Formula & Symmetry & System & Theory & Remark & Result \\
\hline
Mn3Ni5 & Cmmm & uniaxial strain ∥ [010]: -1% & PET-OMat-S (machine-learned potential) & - & atomic volume 12 Å³ per atom \\
Ag2PdSe2 & Immm & - & r²SCAN & - & ρ 8.071 g/cm³; mean nearest-neighbour (NN) spacing 2.680 Å; unit-cell parameter a 3.567 Å; unit cell dimension b 7.160 Å; c lattice constant 7.735 Å; ⟨dNN⟩ (Ag site, 17-fold coordination) 3.407 Å \\
TaZnTl2 & P4/mmm & - & BEEF-vdW & without LO-TO splitting & highest-frequency Γ mode without LO–TO splitting 146 cm^-1 \\
LaY5Sc2O12 & P1 & pressurized to 9 GPa & HSE & - & computed VBM–CBM gap 6.2 eV \\